Computed values

Task: estimate the rev-vdW-DF2 result for the reaction Si2H6* + Br* → SiH3SiH2* + HBr* on Sc/Si-terminated ScSi(010) (axes c < a < b) (remark: not checked against measurements).
Answer: energy change of the surface reaction, each species adsorbed on its own 2.24 eV

Q: What does optB88-vdW//rev-vdW-DF2 give for CH3CH2OH(ads) → CH2CH2OH(ads) + H(ads) on Ru(0001) at a C2H5 precoverage of 4.9 nm⁻² (1.02 nm² cell) (remark: not checked against measurements; the layer has a lower arrangement that the search missed; the search may have missed a lower arrangement of the layer)?
A: The energy change of the surface reaction, each species adsorbed on its own is 0.20 eV.

Task: estimate the HSE06-D3(BJ)//r2SCAN+rVV10 result for the etch step (*O)SiF3 + *Si-F → *O-*Si + SiF4(g) (SiF4 leaving, with a neighbour's F; once the site has reacted with 1 HF) on α-quartz SiO2(0001) slab terminated with 9.7 fluorine atoms per nm² (1.44 nm² cell) (remark: r2SCAN+rVV10 missed its lab check on desorption).
Answer: energy change on reaction to the separated products 2.65 eV

Q: What does RPBE//rev-vdW-DF2 give for the reaction Al(N(CH3)2)2(Me-amd)* → Al(N(CH3)2)2* + Me-amd* on Al-terminated NiAl(100) (Me-amd: N,N'-dimethylacetamidinate) (remark: this method puts whole depositions too far uphill)?
A: The energy change of the surface reaction, each species adsorbed on its own is -0.41 eV.

Task: estimate the r2SCAN+rVV10 result for the etch step (*Ge)GeH3 + *Ge-H → *Ge + *Ge + GeH4(g) (GeH4 leaving, with a neighbour's H; once the site has reacted with 2 H2) on Ge(100)-(2×1), with one H on each dimer atom (1.28 nm² cell) (remark: this method missed its lab check on desorption; may include the relief of strain in an etched pit).
Answer: energy change on reaction to the separated products 1.38 eV and energy required to desorb the volatile reaction product 0.27 eV

Q: What does RPBE//rev-vdW-DF2 give for the reaction Mo(N(CH3)2)4* → Mo(CH3NCH2)(N(CH3)2)3* + H* on Mo/Si-terminated tetragonal MoSi2(110) (remark: this method puts whole depositions too far uphill)?
A: The energy change of the surface reaction, each species adsorbed on its own is 0.09 eV.

Task: estimate the optB88-vdW//rev-vdW-DF2 result for the splitting of surface-bound HI into hydrogen and iodine adatoms on the (111) face of iridium already carrying 2.9 PF3 per square nanometer (1.03 nm² cell) (remark: not checked against measurements).
Answer: energy change of the surface reaction, each species adsorbed on its own -1.56 eV

Q: What does r2SCAN+rVV10 give for the etch step F2(g) → F (on a further Si and a further Si) + F (on the site's neighbour Si), with the surface's Si-Si parted (the first reaction of F2 near the Si-Si dimer bond of (*Si)2(*SiH)SiH; biaxially strained by -2%) on Si(100)-2×1 with the dangling bond of every dimer atom saturated by one H (1.14 nm² cell) (remark: not checked against measurements)?
A: The energy of the product state with respect to the non-interacting reactants is -5.92 eV.

Q: What does r2SCAN on r2SCAN+rVV10 geometries give for the reaction P-O + H2S → P-SH + H-O of one molecule with one P-O bond in phosphosilicate glass (P/Si molar ratio 0.125, simulated as Si32P4O74) (at one 1.55 Å bond picked as typical, with the attacked P bonded to 4 O, and the leaving O to 1 P and 1 Si at an angle of 152° to the bond) (remark: the same calculation in r2SCAN+rVV10 missed its lab check on reaction energies; the glass is a bond-switching model)?
A: The ΔE_rxn (vs. free molecule + empty glass, negative = favourable) is 1.08 eV.

Q: What does rev-vdW-DF2 give for the reaction HfH(cyclo[CCHCHCHCH])(NH)* → HfH(cyclo[CCHCHCHCH])* + NH* on Hf/N-terminated HfN(100) (remark: this method puts whole depositions too far uphill)?
A: The energy change of the surface reaction, each species adsorbed on its own is 2.05 eV.

Q: What does ωB97M-V//r2SCAN+rVV10 give for the ligand transfer F* + SiCl4 → Cl* + SiFCl3, which hands Cl to the added Ga atom (originally bonded to 6 F) on GaF3(01-12) with an extra GaF3 formula unit (2.01 nm² cell) (remark: not checked against measurements; the product has a lower form)?
A: The reaction energy from the separated reactants to the separated products is -0.54 eV.

Q: What does rev-vdW-DF2//r2SCAN+rVV10 give for the etch step *Ru + *Br → RuBr(g) (the Ru is an adatom, and takes Br from the terrace) on Br-covered RuAl(110) (1.0 Br/nm² on the terrace) (1.00 nm² cell) (remark: not checked against measurements; its electronic state is in doubt; r2SCAN+rVV10's magnetism here may be an artefact)?
A: The energy change of the surface reaction up to the adsorbed products, without desorption is -0.17 eV.